{"formula": "HfTa2C3", "sg": "P-3m1", "xc": "LDA", "density of states within about 0.4 eV of the Fermi level [states/eV per atom]": 0.264}
{"formula": "IrPt2Cu3", "sg": "P3m1", "xc": "r²SCAN", "density of states within about 0.4 eV of the Fermi level [states/eV per atom]": 0.687, "spin polarisation near the Fermi level [%]": -8.85, "largest spin moment on one atom [μB]": 0.692}